[LAK on r2SCAN geometries] amorphous InGaZnO4 of low density (5.53 g/cm³), In atom (neighbours O at 2.06, 2.19, 2.24 and 2.32 Å; H at 1.73 Å; nearest metal Zn at 2.94 Å; 1.73 Å from the defect) at an O vacancy holding one H (charge +1; as H on metal; the missing O was bonded to 3 Ga and 1 Zn; nearest metals Ga at 2.1 Å, Zn at 2.2 Å, Ga at 2.4 Å, Ga at 2.5 Å and Ga at 3.1 Å) (remark: such values missed their lab check, which had only other elements; a learned potential made the glass; the structure isn't a minimum in HSE06): quadrupole coupling C_Q of ¹¹⁵In = -314 MHz, field-gradient asymmetry η = 0.61
[r²SCAN] N-substituted o-Hf₀.₅Zr₀.₅O₂ (Pca2₁, polar) with N on 6.25% of anion sites and compensating vacancies on 3.12% of O sites, cell and ions relaxed to zero stress, single Hf₁₆Zr₁₆O₅₈N₄ SQS cell (remark: not checked against measurements): Hill bulk modulus = 214 GPa, Hill shear modulus = 101 GPa